{"compound": "WAs", "space_group": "No. 109", "system": "at the lattice parameters of NbAs", "method": "LDA", "calculated band gap [eV]": 0.00}
{"compound": "MgZnTe2", "space_group": "No. 115", "system": "-1.5% equibiaxial strain in (001)", "method": "GGA-PBE", "calculated band gap [eV]": 1.54}